compound; space group; case; method; remark; result
Ga4Te3Se; P3m1; -; PET-MAD-S 1.6+D3(BJ) (machine-learned potential); -; atomic volume 28.7 Å^3/atom
cubic V4C; #221; -; PBEsol; -; atomic volume 12.1 Å^3/atom
rhombohedral Bi3Sb5; #160; +1.5% biaxial strain in the (0001) plane, other dimensions held; PBEsol; -; "elastic strain energy 5.264 meV per atom; average in-plane normal stress (+ tensile, − compressive) 1.730 GPa"
monoclinic In3GaAlN5; #8; -; MACE-MPA-0 (machine-learned potential); -; atomic volume 12.2 Å^3/atom
trigonal CdZn3S2Se2; #156; at 6 GPa; PET-OMAD-S (machine-learned potential); -; atomic volume 20.4 Å^3/atom
tetragonal TaWO4; #113; -; MS2; -; mean density of states in a window of roughly ±0.4 eV centred on EF 0.367 states/eV per atom
trigonal CdHgSSe; #156; -; PET-OMAD-S (machine-learned potential); -; atomic volume 26.7 Å^3/atom
monoclinic Nb3WO8; #10; +1% biaxial strain in the (001) plane; r²SCAN; -; calculated energy band gap 0.00 eV
Ba2SrTi3O9; P4/mmm; -3% uniaxial strain along [100]; rigid-ion Morse (force field); -; atomic volume 12.5 Å^3/atom
tetragonal ZrTiNbN3; #107; -; PET-OMat-S (machine-learned potential); -; E_f -1.48 eV atom⁻¹
SbAlAs2; P3m1; -; PBE; -; atomic volume 27.3 Å^3/atom
In5Ga2SbAs6; R3m; -; PET-OMAD-S (machine-learned potential); -; bulk modulus B 52 GPa
monoclinic As3Sb; #6; at 2 GPa; PBE+D3(BJ); without LO-TO splitting; maximum zone-center phonon frequency (no LO-TO splitting) 211 cm^-1
hexagonal Li2InSi; #194; at 2 GPa; PBEsol; doubtful; mean density of states in a window of roughly ±0.2 eV centred on EF 0.464 states/eV per atom
monoclinic RuCo2PtSi8; #10; -; PBEsol; -; E_f -0.50 eV atom⁻¹
SnSe; P63/mmc; -; PW91; -; mean magnitude of the group velocity on the Fermi surface 5.832 10⁵ m/s